Calculated properties

According to r2SCAN meta-GGA, hexagonal LiVMo2S6 [P63/mcm] has a magnetic moment per atom of 0.00 μ_B/atom.
According to r2SCAN meta-GGA, Tl2TeO3 [P21/c] has a magnetic moment per atom of 0.00 μ_B/atom.
According to r2SCAN meta-GGA, NiRh3Si4 [R3] has a magnetic moment per atom of 0.00 μ_B/atom.
At the r2SCAN meta-GGA level, rhombohedral Sc6Ni15Si7 [R-3m] shows a magnetic moment per atom of 0.00 μ_B/atom.
At the r2SCAN meta-GGA level, tetragonal Ba31O30(OH)Cl [I4mm] shows a magnetic moment per atom of 0.00 μ_B/atom.
According to r2SCAN meta-GGA, monoclinic Ag4TeO5 [C2/c] has a magnetic moment per atom of 0.00 μ_B/atom.
At the r2SCAN+rVV10 level, trigonal NaTl5Sr9O12 [P31m] shows a magnetic moment per atom of 0.00 μ_B/atom.
According to r2SCAN meta-GGA, orthorhombic MnCu3As2 [Pmma] has a magnetic moment per atom of 0.00 μ_B/atom.
According to r2SCAN meta-GGA, monoclinic MgHgSi2O6 [C2/c] has a magnetic moment per atom of 0.00 μ_B/atom.
At the r2SCAN meta-GGA level, MnFe6Co [P4/mmm] shows a magnetic moment per atom of 0.00 μ_B/atom.
According to vdW-DF3-opt2, trigonal Bi2Se3 [P321] has a magnetic moment per atom of 0.00 μ_B/atom.
According to r2SCAN meta-GGA, tetragonal BaOs2P2 [I4/mmm] has a magnetic moment per atom of 0.00 μ_B/atom.
At the r2SCAN meta-GGA level, AgCr2Se4 [R-3m] shows a magnetic moment per atom of 0.74 μ_B/atom.
According to r2SCAN meta-GGA, rhombohedral Ba3Sb2Te6 [R-3c] has a magnetic moment per atom of 0.00 μ_B/atom.
According to r2SCAN+rVV10, triclinic Ag3Al5S9 [P1] has a magnetic moment per atom of 0.00 μ_B/atom.
According to BEEF-vdW, orthorhombic Sc3Zr3Ni2 [Amm2] has a magnetic moment per atom of 0.00 μ_B/atom.
According to r2SCAN+rVV10, Zn3In2GaAs3Te3 [Pmm2] has a magnetic moment per atom of 0.00 μ_B/atom.
At the r2SCAN meta-GGA level, cubic Fe8Co16Sn7P [Fm-3m] shows a magnetic moment per atom of 1.53 μ_B/atom.
At the r2SCAN+rVV10 level, Pb26HgS27 [Fm-3m] shows a magnetic moment per atom of 0.00 μ_B/atom.
According to r2SCAN+rVV10, Hg3Cd4Se4S3 [I-4m2] has a magnetic moment per atom of 0.00 μ_B/atom.
According to r2SCAN meta-GGA, triclinic AlGe [P-1] has a magnetic moment per atom of 0.00 μ_B/atom.
At the r2SCAN+rVV10 level, rhombohedral CaC2S2O6F6 [R-3] shows a magnetic moment per atom of 0.00 μ_B/atom.
At the r2SCAN+rVV10 level, hexagonal Ca5P3 [P63/mcm] (remark: the magnetic order is undecided) shows a magnetic moment per atom of 0.12 μ_B/atom.
According to r2SCAN meta-GGA, orthorhombic KC2As [Cmcm] has a magnetic moment per atom of 0.00 μ_B/atom.